Calculated properties

According to r2SCAN+rVV10, CsS4 (space group Pbcm) has a rigidity modulus of 7 GPa and a Young's modulus of elasticity of 18 GPa.